{"formula": "hexagonal ordered LiBaP0.5Sb0.5", "sg": "P-6m2", "case": "(11-20)-oriented surface, 7.0 Å thin film", "xc": "r²SCAN", "calculated E_g (direct) [eV]": 0.829}
{"formula": "Hf3Si", "case": "(100) thin film, ca. 11 Å thick, outermost hafnium exchanged for manganese", "xc": "r²SCAN", "net magnetization [Bohr magnetons per atom]": 0.2}
{"formula": "tetragonal Sn2InCu", "sg": "P4/mmm", "xc": "r²SCAN", "remark": "doubtful", "mean Fermi velocity ⟨v_F⟩ [10⁵ m/s]": 9.327}
{"formula": "monoclinic HPbSeBr", "sg": "C2/m", "case": "neutral H self-interstitial (H_i), supercell of 24 atoms", "xc": "mBEEF", "cell spin magnetic moment [μ_B]": 1, "maximum atom-resolved spin moment [μ_B]": 0.284}
{"formula": "LiLa2ReO6", "sg": "P21/c", "case": "(010) surface, 5.7 Å film", "xc": "r2SCAN+rVV10", "net magnetization [Bohr magnetons per atom]": 0.0}
{"formula": "tetragonal CuAu3Hf2", "sg": "P4mm", "case": "(110)-oriented surface, 9.8 Å thin film", "xc": "GGA-PBEsol", "specific surface energy [J/m^2]": 1.4}
{"formula": "triclinic ordered RbTe0.5Se0.5S2", "sg": "P1", "xc": "HSE06", "elastic Debye temperature θ_D [K]": 137.1}
{"formula": "rhombohedral PtMn3S8", "sg": "R-3m", "case": "neutral antisite Pt on the S sublattice (Pt_S) (next to 3 Mn), supercell of 24 atoms", "xc": "PBEsol0", "calculated maximum bandgap in the neighbourhood of the Fermi energy [eV]": 1.128, "calculated HOMO-LUMO energy gap ΔE_HL [eV]": 1.128, "cell spin magnetic moment [μ_B]": 18, "maximum atom-resolved spin moment [μ_B]": 3.560}
{"formula": "TiZn3", "sg": "P63/mmc", "case": "(0001) surface, 4.3 Å film", "xc": "N12-SX", "calculated energy band gap [eV]": 0.0}
{"formula": "hexagonal Sn3Co2RuSc3", "sg": "P-62m", "xc": "vdW-DF2", "remark": "doubtful: it includes the strain energy of another functional's geometry", "E_form [eV atom⁻¹]": -0.2}
{"formula": "monoclinic Al6Cu2AgNi", "sg": "Cm", "case": "neutral vacancy on the Al sublattice (V_Al) (site 5 of 6), supercell of 30 atoms", "xc": "r2SCAN+rVV10", "density of states within about 0.4 eV of the Fermi energy [states/eV per atom]": 0.210}
{"formula": "tetragonal Pt8Hf", "sg": "I4/mmm", "xc": "HSE06", "calculated energy band gap [eV]": 0.0}
{"formula": "orthorhombic HfBa2OS3", "sg": "Immm", "case": "(010)-oriented surface, 12.4 Å thin film", "xc": "GGA-PBEsol", "electron affinity (EA) [eV]": 2.9}
{"formula": "tetragonal Ag3GeS4", "sg": "I-42m", "case": "Se atom occupying a S lattice site (Se_S), sublattice concentration 1/16", "xc": "r2SCAN+D3(BJ)+SOC", "density of states within about 0.4 eV of the Fermi energy [states/eV per atom]": 0.528}
{"formula": "monoclinic AuAgTe", "sg": "C2/m", "case": "(001)-oriented surface, 5.6 Å thin film", "xc": "GGA-PBEsol", "work function φ [eV]": 5.1}
{"formula": "trigonal ZnHg2Se3", "sg": "P3m1", "case": "(11-20)-oriented surface, 6.3 Å thin film", "xc": "HSE06", "electron affinity (EA) [eV]": 4.2}